Simulation summary

Compound; Space group; System; Method; Principal ¹⁴N hyperfine value (smallest in size) [MHz]; Principal ¹⁴N hyperfine value (middle in size) [MHz]; Principal ¹⁴N hyperfine value (largest in size) [MHz]; Core-polarization part of the isotropic ¹⁴N hyperfine coupling [MHz]
β-Si3N4; P63/m; Pt on Si's site, charge -3, spin 1/2, about C1 symmetry, nucleus: N with 2 Si at 1.64 to 1.67 Å and 1 Pt at 2.00 Å, 2.0 Å from the atom with the most spin; HSE06 hybrid DFT; 0.82; 1.33; 6.19; -1.08
sinoite (disilicon dinitride oxide); -; substitutional Cu on the Si site, charge -1, spin 1, about C1 symmetry, nucleus: N with 2 Si at 1.69 Å and 1 Cu at 1.89 Å, 1.89 Å from the atom with the most spin; HSE06 hybrid DFT; 14.1; 18.2; 35.2; -7.62
GaN (gallium(III) nitride); -; interstitial Co atom, charge +1, spin 1, about C3v symmetry, nucleus: N with 4 Ga at 1.96 to 2.00 Å, 2.41 Å from the atom with the most spin, mean of 3 alike; HSE06 hybrid DFT; 7.92; 7.96; 11.4; -0.66
AlN (aluminum nitride); -; antisite Al on the N sublattice, charge +1, spin 3/2, about C3v symmetry, nucleus: N with 4 Al at 1.88 to 1.89 Å, 2.95 Å from the atom with the most spin, mean of 3 alike; HSE06 hybrid DFT; 7.34; 7.36; 11.7; -1.29
h-BN; P63/mmc; O on N's site, at the measured lattice, charge 0, spin 1/2, about Cs symmetry, nucleus: N with 3 B at 1.43 to 1.46 Å, 2.91 Å from the atom with the most spin, mean of 2 alike; HSE06 hybrid DFT; 0.51; 0.72; 1.00; -0.02